zinc blende SiGe (F-43m, cubic), substitutional Y on the Si site, ordered compound, not a random alloy, M_tot(q = +1) = 0 μB, M_tot(q = 0) = 1 μB | HISS (remark: such values missed their lab check) | classical (Franck-Condon) emission energy for radiative electron capture at charge +1 1.01 eV | vertical valence-band-to-defect transition energy, initial charge +1 0.34 eV
c-Si, Pt substitutional, total magnetic moment 1 μB for q = +1 and 0 μB for q = 0 | r2SCAN meta-GGA (remark: the spin is unsure; such energies were too low in their lab check) | classical (Franck-Condon) emission energy for radiative electron capture at charge +1 0.41 eV | vertical electron photoionization energy of the defect in charge state 0 0.66 eV | vertical PL energy, valence band hole captured by the defect at q = 0 0.11 eV | vertical valence-band-to-defect transition energy, initial charge +1 0.37 eV
ZnGaInO4 (P2/m, monoclinic), substitutional N on the O site, ordered cations, at the O site with nearest neighbours 3 In + 1 Zn (d_avg = 2.12 Å), spin moment 0 μB in the +5 charge state and 1 μB in the +4 charge state | r2SCAN meta-GGA (remark: it has rearranged away from the named sites; a lower electronic state was found; an unsure charge correction; one charge would lose its carrier to a band; such energies were too low in their lab check) | classical (Franck-Condon) emission energy for radiative electron capture at charge +5 1.14 eV | vertical valence-band-to-defect transition energy, initial charge +5 0.65 eV
beta-Si3N4, N on the Si site, net magnetization 1 μB (q = 0), 0 μB (q = -1), metastable geometry for q = 0 | r2SCAN meta-GGA (remark: such energies were too low in their lab check) | classical (Franck-Condon) emission energy for radiative electron capture at charge 0 3.04 eV | vertical electron photoionization energy of the defect in charge state -1 4.53 eV | vertical PL energy, valence band hole captured by the defect at q = -1 0.45 eV | vertical valence-band-to-defect transition energy, initial charge 0 1.95 eV
HfO2 (Pca21), Ta on Hf's site, net spin 0 μB at charge +1 and 1 μB at charge 0 | HSE06 hybrid DFT (remark: such energies were too low in their lab check) | classical (Franck-Condon) emission energy for radiative electron capture at charge +1 0.52 eV | vertical electron photoionization energy of the defect in charge state 0 2.34 eV | vertical PL energy, valence band hole captured by the defect at q = 0 3.75 eV | vertical valence-band-to-defect transition energy, initial charge +1 5.56 eV
diamond-cubic Ge (Fd-3m), Mn on Ge's site, net spin 3 μB at charge 0 and 4 μB at charge -1 | HISS (remark: may be a broken-symmetry spin state; such values missed their lab check) | classical (Franck-Condon) emission energy for radiative electron capture at charge 0 0.77 eV | vertical electron photoionization energy of the defect in charge state -1 0.88 eV | vertical PL energy, valence band hole captured by the defect at q = -1 0.18 eV | vertical valence-band-to-defect transition energy, initial charge 0 0.30 eV
wurtzite ZnO (P63mc), K on Zn's site, net spin 1 μB at charge 0 and 0 μB at charge -1 | DD-r²SCAN (remark: such values missed their lab check) | classical (Franck-Condon) emission energy for radiative electron capture at charge 0 1.46 eV | vertical valence-band-to-defect transition energy, initial charge 0 1.89 eV
MgO (Fm-3m, cubic), substitutional P on the O site, total magnetic moment 1 μB for q = 0 and 0 μB for q = -1 | r2SCAN meta-GGA (remark: such energies were too low in their lab check) | classical (Franck-Condon) emission energy for radiative electron capture at charge 0 2.14 eV | vertical electron photoionization energy of the defect in charge state -1 4.22 eV | vertical PL energy, valence band hole captured by the defect at q = -1 1.48 eV | vertical valence-band-to-defect transition energy, initial charge 0 3.55 eV
α-Al2O3 (R-3c), P on Al's site, net spin 1 μB at charge -1 and 0 μB at charge -2 | HISS (remark: such values missed their lab check) | classical (Franck-Condon) emission energy for radiative electron capture at charge -1 0.77 eV | vertical electron photoionization energy of the defect in charge state -2 4.73 eV | vertical PL energy, valence band hole captured by the defect at q = -2 4.71 eV | vertical valence-band-to-defect transition energy, initial charge -1 8.68 eV
4H-SiC, substitutional Se on the C site, C(h) site, total magnetization 1 μ_B (q = +1) and 0 μ_B (q = 0) | DD-r²SCAN (remark: such values missed their lab check) | classical (Franck-Condon) emission energy for radiative electron capture at charge +1 0.18 eV | vertical electron photoionization energy of the defect in charge state 0 1.16 eV | vertical PL energy, valence band hole captured by the defect at q = 0 2.34 eV | vertical valence-band-to-defect transition energy, initial charge +1 3.32 eV
α-quartz SiO2, substitutional Os on the Si site, net magnetization 0 μB (q = 0), 1 μB (q = -1), metastable geometry for q = -1 | r2SCAN meta-GGA (remark: the spin is unsure; a lower electronic state was found; such energies were too low in their lab check) | classical (Franck-Condon) emission energy for radiative electron capture at charge 0 0.68 eV | vertical electron photoionization energy of the defect in charge state -1 4.17 eV | vertical PL energy, valence band hole captured by the defect at q = -1 2.43 eV | vertical valence-band-to-defect transition energy, initial charge 0 5.92 eV
beta-Ga2O3 (C2/m), vacancy of O next to a vacancy of O, on the O site with 3 Ga neighbours at a mean 1.87 Å and the O site with 3 Ga neighbours at a mean 1.87 Å, net spin 1 μB at charge +1 and 0 μB at charge 0, in a metastable form at charge +1 | DD-r²SCAN (remark: one charge is never the lowest (negative U); such values missed their lab check) | classical (Franck-Condon) emission energy for radiative electron capture at charge +1 1.32 eV | vertical electron photoionization energy of the defect in charge state 0 4.17 eV
monoclinic ZrO2, substitutional Rh on the Zr site, total magnetic moment 1 μB for q = 0 and 0 μB for q = -1 | DD-r²SCAN (remark: the host also self-traps holes; such values missed their lab check) | vertical PL energy, valence band hole captured by the defect at q = -1 1.36 eV | vertical valence-band-to-defect transition energy, initial charge 0 3.02 eV
ZrHfO4 (Pc, monoclinic), substitutional Pt on the Hf site, net magnetization 1 μB (q = -1), 0 μB (q = -2), metastable geometry for q = -1 | HSE06 hybrid DFT (remark: the host also self-traps holes; such energies were too low in their lab check) | vertical PL energy, valence band hole captured by the defect at q = -2 0.96 eV | vertical valence-band-to-defect transition energy, initial charge -1 3.35 eV
hexagonal La2O3 (P-3m1), Zn on La's site, net spin 0 μB at charge -1 and 1 μB at charge -2 | DD-r²SCAN (remark: one charge is never the lowest (negative U); the host also self-traps holes; such values missed their lab check) | vertical PL energy, valence band hole captured by the defect at q = -2 3.77 eV
α-GaN, In–vacancy defect pair (In_Ga–Va_N), total magnetic moment 1 μB for q = +2 and 0 μB for q = +1 | HISS (remark: such values missed their lab check) | classical (Franck-Condon) emission energy for radiative electron capture at charge +2 2.65 eV | vertical valence-band-to-defect transition energy, initial charge +2 1.41 eV
zinc blende GaAs (F-43m, cubic), Ni interstitial, net magnetization 1 μB (q = +1), 0 μB (q = 0), metastable geometry for q = 0 | r2SCAN meta-GGA (remark: one charge would lose its carrier to a band; such energies were too low in their lab check) | classical (Franck-Condon) emission energy for radiative electron capture at charge +1 0.35 eV | vertical valence-band-to-defect transition energy, initial charge +1 0.60 eV
bixbyite In2O3, vacant In site, at the In site with 6 O neighbors (average distance 2.19 Å), spin moment 1 μB in the 0 charge state and 0 μB in the -1 charge state | DD-r²SCAN (remark: one charge is never the lowest (negative U); the host also self-traps holes; such values missed their lab check) | vertical PL energy, valence band hole captured by the defect at q = -1 1.09 eV
w-AlN, N on the Al site, net magnetization 1 μB (q = +3), 0 μB (q = +2), metastable geometry for q = +2 | HSE06 hybrid DFT (remark: such energies were too low in their lab check) | classical (Franck-Condon) emission energy for radiative electron capture at charge +3 4.17 eV | vertical valence-band-to-defect transition energy, initial charge +3 1.43 eV